Computed values

When tetrakis(ethylmethylamido)hafnium adsorbed on Mo native oxide, modeled as a-MoO3 with 4.1 OH/nm² (1.46 nm² of surface per supercell) is calculated with r2SCAN+rVV10 (remark: not checked against measurements; an electron probably moves on adsorption; one patch of a glass that a learned potential made), the molecular ΔE_ads (negative for binding) is -2.21 eV. When an isolated B⁰–Se⁰ atom pair (lowest state found, E_int/V_nn, with V_nn the nuclear repulsion energy) is calculated with scalar-relativistic r2SCAN (remark: not checked against measurements), the ratio of the interatomic potential to the unscreened nuclear Coulomb repulsion at 0.8 Å is 0.0266, the ratio of the interatomic potential to the unscreened nuclear Coulomb repulsion at 0.9 Å is 0.0188, the ratio of the interatomic potential to the unscreened nuclear Coulomb repulsion at 1 Å is 0.0125, the ratio of the interatomic potential to the unscreened nuclear Coulomb repulsion at 1.1 Å is 0.00758, the ratio of the interatomic potential to the unscreened nuclear Coulomb repulsion at 1.2 Å is 0.00377 and the ratio of the interatomic potential to the unscreened nuclear Coulomb repulsion at 1.3 Å is 0.000971.